When ZnBeZr in P6₃mc, no. 186 is calculated with PBEsol with the coupling to phonons, the Sommerfeld coefficient γ is 2.50 mJ/(mol K²).

We ran G₀W₀@r2SCAN on AgNa₃Cl₄ in Pm-3m, no. 221 and found that its calculated excess of the least direct gap over the band gap by G0W0, before the exciton is 2.23 eV.

When AlGeSe in R-3m, no. 166 is calculated with vdW-DF-cx, the density is 4.08 g/cm³.

When Y₂SrTe₂Br₄ in C2/m, no. 12 is calculated with DFT (r2SCAN), the formation energy is -2.04 eV/atom.

When Na₂S₂O₅ in P2₁/m, no. 11 is calculated with DFT (r2SCAN), the highest vibration at Γ, without the longitudinal shift is 1203 cm⁻¹.

We ran hybrid DFT (HSE06) on Mg2VN3 in Cc and found that its calculated band gap is 2.58 eV.

We ran r2SCAN+rVV10 on cubic AgRb₂SbCl₆ and found that its formation energy is -1.52 eV/atom.

We ran DFT (r2SCAN) on LuCd3 in Cmcm and found that its calculated band gap is 0.00 eV.

When GaNi in P6/mmm, no. 191 is calculated with DFT (r2SCAN), the width of the hyperbolic range of photon energy is 0.00 eV, the chroma C* is 8, the lightness L* is 82, the redness a* is 2, the yellowness b* is 8 and the least plasma energy over polarisations is 3.07 eV.

We ran r2SCAN+rVV10 on Zn₂CaN₂ in P-3m1, no. 164 and found that its volume is 12.1 Å³/atom.

When SnPbF₄ in R-3m, no. 166 is calculated with DFT (r2SCAN), the volume is 16.9 Å³/atom.

When Cu₈P₄H in Pm-3m, no. 221 is calculated with DFT (r2SCAN), the net magnetic moment is 0.00 μB/atom.

We ran DFT-PBEsol on Pb₇Rh₃ in Im-3m, no. 229 and found that its mean linear thermal expansion at 300 K in the full quasi-harmonic approximation by PBEsol is 17.1 10⁻⁶/K and its share of the other modes' expansion at 300 K that stiffening modes cancel, by PBEsol is 0.0 %.

We ran DFT-PBEsol on CaAu in Cmcm and found that its product of λ and the phonons' mean square energy is 51 meV² and its logarithmic mean energy of the phonons that couple is 9.0 meV.

When InLuTe in P4/nmm, no. 129 is calculated with r2SCAN+rVV10 (remark: the magnetic order is undecided), the largest atomic moment is 0.05 μB, the magnetisation is 0.03 T and the size of the spin polarisation at Fermi level is 10 %.

When GeO₂ in Ama2, no. 40 is calculated with r2SCAN+rVV10, the formation energy is -1.76 eV/atom. In the lab, GeO2 (hexagonal, P3121) shows a formation enthalpy of -552.3 kJ/mol, or -1.908 eV/atom (298 K).

We ran r2SCAN+rVV10 on HgCl₂ in Pnma, no. 62 and found that its highest vibration at Γ, without the longitudinal shift is 373 cm⁻¹.

We ran DFT (r2SCAN) on perovskite GaPrO₃ and found that its formation energy is -2.91 eV/atom.

When Ru₃Ti in Pm-3m, no. 221 is calculated with DFT (r2SCAN), the density is 10.41 g/cm³, the energy above competing phases is 215 meV/atom, the cohesive energy is 6.10 eV/atom and the states at Fermi level is 1.05 per eV per atom.

We ran r2SCAN+rVV10 on K2Na2Se3S3 in P1 and found that its calculated band gap is 1.29 eV.

When AuTlS₂ in I-42d, no. 122 is calculated with DFT (r2SCAN), the formation energy is -0.07 eV/atom.

When PtLu₂N₂ in I4/mmm, no. 139 is calculated with DFT (r2SCAN), the density is 13.63 g/cm³, the energy above competing phases is 25 meV/atom, the cohesive energy is 6.44 eV/atom and the states at Fermi level is 0.10 per eV per atom.

We ran r2SCAN+D4 on HfNI in Pmmn, no. 59 and found that its density is 7.32 g/cm³ and its energy above competing phases is -123 meV/atom.

When Ti3PtN in P4/mbm is calculated with r2SCAN+rVV10, the net magnetic moment is 0.00 μB/atom.